Calculated properties

GFN1-xTB (tight binding) gives c-BAs (+2% (001) biaxial strain) a hole effective mass (harmonic mean over directions) of 0.194 m_0, an E(ε) − E(0) of 10.11 meV per atom and a mean in-plane stress σ∥ (positive = tensile) of 5.990 GPa. DFT (PBEsol) predicts that AlCu (space group P63/mmc) (on the lattice of SnCu) has a mean NN distance of 2.589 angstrom and a mean distance d_avg of the 6 nearest atoms from the Al site of 2.685 angstrom. DFT (PBEsol) predicts that otavite (CdCO3) (space group R-3c) has an εs of 10. DFT (r2SCAN) predicts that Al6WNb (space group Cmmm, orthorhombic) (remark: without LO-TO splitting) has a maximum zone-center phonon frequency (no LO-TO splitting) of 407 cm^-1. DFT (r2SCAN) gives Ir3Zr (space group Pm-3m, cubic) (in the TiIr3 lattice) a DOS near EF (about ±0.2 eV) of 0.564 states/eV per atom and an average Fermi velocity of 6.055 10⁵ m/s. DFT (r2SCAN) predicts that rock salt YAs (space group Fm-3m, cubic) (-4.5% (001) biaxial strain) has a DOS near EF (about ±0.2 eV) of 0.090 states/eV per atom, a direction-averaged ωp of 2.275 eV, a Drude plasma energy ħω_p along the c axis of 2.072 eV, an orientation-averaged ρλ product of 69.38 10⁻¹⁶ Ω m², a resistivity–mean free path product in the basal plane of 64.59 10⁻¹⁶ Ω m² and a product of resistivity and electron mean free path along the c direction of 81.44 10⁻¹⁶ Ω m². HSE06@PBE predicts that zinc blende ZnS (space group F-43m, cubic) (+1% strain applied along the [111] axis) has a computed energy gap of 3.3 eV. Experimentally, unstrained ZnS (β, F-43m) has a band gap of 3.54 eV (300 K). GLLB-SC gives ordered Mg0.5Zn0.5Se (space group R-3m, rhombohedral) (+1% (0001) biaxial strain) a computed minimum direct band gap of 1.508 eV.